First-principles data

cadmium zinc tin oxide CdZnSn2O6 [R3, #146], at the lattice parameters of CoZnSn2O6 | MACE-MPA-0 (machine-learned potential) | lowest optical phonon at the zone centre (negative if imaginary) 116.7 cm⁻¹